Computed values

pristine copper (110) substrate, surface Cu atom (bonded to H and 7 Cu; level with the adsorbate-free surface's top heavy atom; one of 2 alike) beside the adsorbed product of the step N2H4 → NHNH2* + H* (N2H4 dissociates at a bond to H), coverage 0.93 per nm²
functional: r2SCAN+rVV10
remark: the product may have lower forms
length of the Cu–H bond: 1.69 Å
shortest Cu–Cu bond length: 2.45 Å
maximum bond distance r$_{max}$(Cu–Cu): 2.52 Å